Formula & Space group & System & Method & Remark & Result \\
\hline
Y$_3$Ru$_2$Zn & P4/mmm, No. 123 & - & GGA-PBEsol & - & density of states within about 0.2 eV of the Fermi level 0.621 states/eV per atom; shear modulus (Hill average) 41.39 GPa; Young's modulus (Hill average) 108.3 GPa; elastic constant C11 173.2 GPa; elastic constant C12 64.76 GPa; elastic constant C13 62.20 GPa \\
SrHgPb(11$\bar{2}$0) & P6$_3$mc, No. 186 & 7.5 Å slab & GGA-PBEsol & doubtful: this method may have relaxed the cell to another structure than the given one & density of states within about 0.2 eV of the Fermi level 0.476 states/eV per atom \\
Ti$_4$N$_5$ & I4/m, No. 87 & - & GGA-PBEsol & - & volume 10 Å³/atom \\
ScVSb(001) & Pnma, No. 62 & 12.6 Å slab & r2SCAN meta-GGA & - & surface energy 1.6 J/m2 \\
CrFe3Sb4 & P-3m1 & In substituting for Sb (next to 3 Cr and 3 Fe), 1 in 16 & TM & - & density of states within about 0.4 eV of the Fermi level 0.839 states/eV per atom; spin polarisation near the Fermi level -29.74 %; net spin moment of the cell 33.83 μB; largest spin moment on one atom 2.945 μB \\
VAlO$_3$(100) & P2$_1$/m, No. 11 & 19.6 Å slab & r²SCAN+D3(BJ) & not the ground state & ionization energy 5.0 eV \\
SrMg$_4$Zn & Pmma, No. 51 & Ag replacing Mg (next to 6 Mg, 4 Sr and 2 Zn), substitution level 1/16 & vdW-DF-cx & - & density of states within about 0.4 eV of the Fermi level 0.499 states/eV per atom \\
rock-salt CrN & Fm-3m & Al substituting for Cr, 12.5% Al & GGA-PBEsol & not the ground state; doubtful & density of states within about 0.4 eV of the Fermi level 0.719 states/eV per atom; spin polarisation near the Fermi level 66.88 %; net spin moment of the cell 12.32 μB; largest spin moment on one atom 2.101 μB \\
ScCo$_2$BSi(100) & I4mm, No. 107 & 7.2 Å slab & GGA-PBEsol & - & surface energy 2.8 J/m2 \\
Ca$_3$AsClBr$_2$ & P4/mmm, No. 123 & Se replacing As, substitution level 1/4 & GGA-PBEsol & - & calculated widest gap near the Fermi level 1.715 eV; calculated gap between filled and empty levels 0.000 eV \\
ordered PtS$_{0.6}$Se$_{1.2}$Te$_{0.2}$ & P3m1, No. 156 & neutral Li interstitial defect, supercell of 45 atoms & SOGGA11 & - & density of states within about 0.4 eV of the Fermi level 0.315 states/eV per atom \\
CuAlSeS & Cc, No. 9 & - & GGA-PBEsol & - & transverse speed of sound in a polycrystal 2.749 km/s; elastic Debye temperature 340.1 K \\